At the HISS level, Zn substituting for Pt in La2Pt2Pd4B (I4/mmm) (1 in 8) shows a density of states within about 0.4 eV of the Fermi level of 0.259 states/eV per atom.

According to DFT-LDA, Fe₄CoNi₇ (P-1, No. 2) has a density of states within about 0.4 eV of the Fermi level of 1.051 states/eV per atom, a spin polarisation near the Fermi level of -55.71 % and a largest spin moment on one atom of 2.611 μB.

At the DFT-LDA level, Ni₈Cu (I4/mmm, No. 139) shows a density of states within about 0.4 eV of the Fermi level of 1.628 states/eV per atom, a spin polarisation near the Fermi level of -52.37 % and a largest spin moment on one atom of 0.564 μB.

According to DFT (PBEsol), In on the Sn site in Ti₃Sn (Pm-3m, No. 221) (1 of 8 replaced) has a density of states within about 0.4 eV of the Fermi level of 1.462 states/eV per atom.

At the DFT-LDA level, Zn on the In site in MgZr₂In (P4/mmm, No. 123) (1 of 8 replaced) shows a density of states within about 0.4 eV of the Fermi level of 0.840 states/eV per atom.

At the DFT (PBEsol) level, Fe on the Ni site (12-fold site) in TiNi₅Si (P4/mmm, No. 123) (1 of 20 replaced) shows a density of states within about 0.4 eV of the Fermi level of 0.456 states/eV per atom.

At the DFT (PBEsol) level, a neutral Ir-on-Y antisite in YIrSi (Pnma, No. 62) (24-atom supercell) shows a density of states within about 0.4 eV of the Fermi level of 0.390 states/eV per atom.

According to DFT (r2SCAN), a neutral vanadium-on-Zr antisite in ZrVMn₄ (F-43m, No. 216) (24-atom supercell) (remark: doubtful) has a density of states within about 0.4 eV of the Fermi level of 0.863 states/eV per atom, a spin polarisation near the Fermi level of 4.98 %, a net spin moment of the cell of 22.61 μB and a largest spin moment on one atom of 2.695 μB.